First-principles data

| Formula | Case | Functional | Remark | Isotropic ¹³C hyperfine coupling constant [MHz] | Axial component b of the carbon-13 hyperfine tensor (A∥ = a + 2b) [MHz] | Voronoi spin population of the atom [electrons] | Integrated s spin density inside the atomic PAW sphere [electrons] | Atomic p spin population ρ<sub>p</sub> (PAW sphere) [electrons] |
|---|---|---|---|---|---|---|---|---|
| 4H-carborundum | Fe<sub>Si</sub>, 4H polytype, charge -2, spin 2, on the hexagonal site of Si, about Cs symmetry, nucleus: C with 3 Si at 1.82 to 1.83 Å and 1 Fe at 2.04 Å, 2.04 Å from the atom with the most spin | HSE06 | sensitive to the k-mesh | -3.38 | 1.60 | 0.049 | -0.002 | 0.010 |